Simulation summary

reaction Ru(C6H6)(chd)* + O* → Ru(chd)* + cyclo[CH(O)CHCHCHCHCH]* on Ru(10-15), chd: 1,3-cyclohexadiene | harmonic transition-state theory on rev-vdW-DF2 (remark: this method missed its lab check on barriers; an earlier saddle may be higher) | log10 of the forward rate constant in site⁻¹ s⁻¹ at 200 °C and unit coverages: -11.4 | log10 of the forward rate constant in site⁻¹ s⁻¹ at 300 °C and unit coverages: -7.1 | log10 of the forward rate constant in site⁻¹ s⁻¹ at 400 °C and unit coverages: -4.1 | log10 k_b (s⁻¹ per site, unit coverages) at 300 °C: -11.2
surface reaction Mo(PF2)2(PF3)3_ads → Mo(PF2)(PF3)3_ads + PF2_ads over Mo(110) | harmonic transition-state theory on RPBE//rev-vdW-DF2 (remark: a bond is so stretched that an adsorbate may be little more than its pieces; the path may not begin at the reactant's pose) | base-10 logarithm of the forward reaction rate constant in s⁻¹ at 200 °C: 9.0 | base-10 logarithm of the forward reaction rate constant in s⁻¹ at 300 °C: 9.8 | base-10 logarithm of the forward reaction rate constant in s⁻¹ at 400 °C: 10.3